Computed values

Within r2SCAN meta-GGA, Ba3Ir2O9 in P6_3/mmc, hexagonal is found to have a mean atomic volume of 14.6 Å³/atom.
AlB2-type NbB2 in P6/mmm (spin-orbit: if heavy) was studied in r2SCAN meta-GGA, where its r2SCAN logarithmically averaged phonon energy ħω_log, with the spin-orbit coupling correction if any equals 30.1 meV, its intrinsic London penetration depth from r²SCAN, with any correction for spin-orbit coupling equals 31 nm, its intrinsic coherence length ξ0 (r²SCAN, SOC-corrected where applicable) equals 53 nm, its superconducting gap variation across the Fermi surface (r2SCAN, SOC-corrected where applicable) equals 50 % and its λ × mean-squared phonon energy from r2SCAN (SOC correction included, if any) equals 1533 meV².
Within r2SCAN+rVV10, CaPb4Se5 in I4/m, tetragonal is found to have a shear modulus of elasticity of 30 GPa and a Young's modulus of elasticity of 76 GPa.
AlGeO3 in P-3 was studied in HSE06 hybrid DFT, where its ΔEf equals -2.27 eV atom⁻¹.
Within r2SCAN+U, Cu2Nb4O11 in Cc is found to have a mean atomic volume of 12.4 Å³/atom.
calcium manganese oxide (01-12) in R-3, rhombohedral was studied in r2SCAN+U, where its γ_surf equals 1.00 J m-2.
Within r2SCAN meta-GGA, LiScTi2O6 in R3 is found to have a mass density of 3.88 g/cm^3, an E_compound − E_competing phases of 30 meV atom⁻¹ and a cohesion energy of 6.50 eV atom⁻¹.
Within r2SCAN+rVV10, the (101) surface of YI2 in I4/mmm is found to have a vacuum work function of 3.89 eV.
PaSi3 (2 2 1) in Pm-3m, cubic was studied in DFT (PBEsol), where its vacuum work function equals 3.85 eV.
Within r2SCANh, Ag6Hg2ZrTiNb6O24 in R3, rhombohedral is found to have a calculated electronic band gap of 2.53 eV.
Within r2SCAN meta-GGA, CaRhIn2 in Cmcm, orthorhombic is found to have a photon-energy span of the hyperbolic band of 0.00 eV, a chroma in the L*a*b* color space of 5, a lightness index L* of 76, an a* (+ red, − green) of 3, a b* of 4 and a minimum plasma energy over polarizations of 3.40 eV.
Within r2SCAN meta-GGA, yttrium tungstate (0 1 0) in C2/c, monoclinic is found to have a γ_surf of 0.51 J m-2.
ZrSiO4 in I41/amd (temperature: 300) was studied in r2SCAN meta-GGA, where its phonon thermal conductivity along the c axis at 300 K from r2SCAN Boltzmann transport calculations equals 23.74 W m-1 K-1. Experiment gives it a thermal conductivity of 4.8 W/(m K) (zircon, along c, 298 K).
Within r2SCAN+U, BaMnAlF7 in C2/c is found to have a lowest optical phonon frequency of 39 cm⁻¹.
Within r2SCANh, of the electrons alone, at long wavelengths, Ga5Al5Sb8As2 in P2 is found to have a refractive index of 3.338 and a birefringence of 0.016.
ZnBeS2 in P-4m2, tetragonal (bands: hse06, direction: fastest, kelvin: 300, field: 100, length: 50) was studied in ensemble Monte Carlo (on r2SCAN's valleys corrected by HSE06), where its Monte Carlo electron mobility along the field equals 240 cm² V⁻¹ s⁻¹.
SrCaYInTe4 in P2/m, monoclinic was studied in r2SCAN meta-GGA, where its shear modulus of elasticity equals 21 GPa and its Young's modulus of elasticity equals 53 GPa.
Within r2SCAN meta-GGA, BeGa2SnAs4 in I-42m is found to have a calculated electronic band gap of 1.15 eV.
Within r2SCAN meta-GGA, Co5Ge3 in P-62m, hexagonal is found to have a mass density of 8.58 g/cm^3, a cohesion energy of 4.39 eV atom⁻¹ and a DOS(EF) of 0.64 per eV per atom.
Within r2SCAN meta-GGA, the (001) surface of Ti6Sn7O26 in P-421m is found to have a γ_surf of 1.52 J m-2.
zinc diarsenide (0 0 1) in P4_12_12, tetragonal was studied in r2SCAN+rVV10, where its ionisation energy equals 4.92 eV.
Within r2SCAN meta-GGA, MgHf3N4 in P6_3/mmc, hexagonal is found to have a mass density of 11.22 g/cm^3, an E_compound − E_competing phases of 19 meV atom⁻¹, a cohesion energy of 6.80 eV atom⁻¹ and a DOS(EF) of 0.09 per eV per atom.
TlPbTa3TeO10F2 in P2_12_12_1, orthorhombic was studied in r2SCAN meta-GGA, where its lattice contribution to the thermal conductivity at 300 K, maximized over direction (Boltzmann equation, r2SCAN functional) equals 0.75 W m-1 K-1.
Ge4Te3Se in P2/c, monoclinic was studied in HSE06 hybrid DFT, where its n-type Fermi surface complexity factor Nv*K* from HSE06 equals 8.9, its HSE06 electron effective mass along the lightest direction equals 0.05 m_0, its me* (HSE06, heaviest direction) equals 1.11 m_0, its smallest HSE06-calculated vertical energy difference between the electron band and the next band near the CB edge equals 0.01 eV, its assured HSE06 conduction-band complexity factor equals 6.8 and its assured electron density-of-states effective mass (HSE06) equals 0.40 m_0.